Al2Ga3P3Sb2 [R3m], (11-20)-oriented surface, 8.1 Å film; GGA-PBEsol; electron affinity χ: 4.2 eV
In6P5As [C2], (100)-oriented surface, 12.5 Å film; r2SCAN meta-GGA; electron affinity χ: 4.0 eV
RbKAuAs [Ama2], (110) surface, 9.7 Å film; GGA-PBEsol; electron affinity χ: 1.5 eV
Pb2SnSeTe2 [P3m1], (11-20) surface, 6.7 Å film; SCAN; electron affinity χ: 4.0 eV
SrZnSb2 [I4/mmm], (100) surface, 8.7 Å film; HISS; electron affinity χ: 3.7 eV
pseudobrookite-type ferrous dititanate, (001)-oriented surface, 5.0 Å film; r2SCAN meta-GGA; electron affinity χ: 3.1 eV
NaFrH2 [P4/nmm], (100)-oriented surface, 18.0 Å film; MS-PBEl; electron affinity χ: 0.7 eV
GeSi5 [P2/c], (010)-oriented surface, 10.9 Å film, hydrogen-capped; r2SCAN meta-GGA (remark: doubtful: the cell's symmetry or starting geometry may have kept it from a lower structure); electron affinity χ: 3.7 eV
In2B2PAs3 [Cm], (010)-oriented surface, 7.5 Å film; HSE06 hybrid DFT; electron affinity χ: 3.8 eV
NbInO3, 2D slab; MS0; electron affinity χ: 3.1 eV
VCrRbCl6, slab model of the (11-20) surface, about 9 Å thick; SOGGA; electron affinity χ: 4.7 eV
MgZn2S3 [Imm2], (010) surface, 11.6 Å film; sX-LDA; electron affinity χ: 3.8 eV
ZnCa2O3 [Cmc2_1], (100)-oriented surface, 11.2 Å film; DFT-LDA; electron affinity χ: 1.6 eV
SnSrS2 [Pmn2_1], (100)-oriented surface, 10.4 Å film; MS-B86bl; electron affinity χ: 3.0 eV
SrCuInSe3 [P21/m], (010) surface, 8.1 Å film; HSE06 hybrid DFT; electron affinity χ: 3.5 eV
Au2SnF8 [P-1], 2D slab, 1 layer; r2SCAN+D3(BJ)-ATM; electron affinity χ: 7.2 eV